1. rhombohedral Ba2MgB6O12 (R-3), La(Ba) defect: r2SCAN with HSE06 band edges ZPL for capture of a valence-band hole (initial charge state -1) 4.98 eV, Franck–Condon relaxation energy on hole trapping by the -1 charge state 2.24 eV, mean phonon energy E_ph for capture of a hole by the -1 charge state 92 meV, classical hole capture barrier from the configuration coordinate diagram (initial charge -1) 0.84 eV, photoluminescence peak energy for radiative recombination of a valence-band hole with the defect in charge state -1 2.74 eV, full width at half maximum of the emission band at 300 K for hole capture at charge -1 1.10 eV